DFT results

r2SCAN+rVV10 predicts that PrCN₂F (Cmcm) has a bulk modulus of 117 GPa.